RPBE//rev-vdW-DF2 predicts that the reaction cyclo[CH2CH2CH2CH2CH2CH]* → cyclo[CH2CH2CH2CH2CHCH]* + H* on Si-terminated C49-TiSi2(021) (axes a < c < b) (remark: not checked against measurements) has a reaction energy at infinite separation of the adsorbed species of 0.26 eV. r2SCAN+rVV10 gives the reaction N-H* + SiMe3(NMe2) → N-SiMe3* + HNMe2 (SiMe3(NMe2) = (dimethylamino)trimethylsilane) on Si3N4 (amorphous, 4.3 F and 4.3 NH per nm² of surface) (1.16 nm² cell) (remark: not checked against measurements; its edge-sharing tetrahedra may be unusually reactive; one patch of a glass that a learned potential made; the slab has a lower form) a reaction energy with the products still adsorbed, referenced to the separated reactants of -0.94 eV, an energy of the separated products relative to the separated reactants of -0.49 eV and a desorption energy E_des of the gas-phase product of 0.45 eV.